Simulation summary

formula & method & remark & ΔG of adsorption at 200 °C and a pressure of 10 Pa, harmonic adsorbate model [eV] & ΔG of adsorption at 300 °C and a pressure of 10 Pa, harmonic adsorbate model [eV] & ΔG of adsorption at 400 °C and a pressure of 10 Pa, harmonic adsorbate model [eV] \\
\hline
CH2CF2 on Rh(100) & RPBE//rev-vdW-DF2 & the same calculation in rev-vdW-DF2 missed its lab check on binding energies & 0.69 & 0.94 & 1.20 \\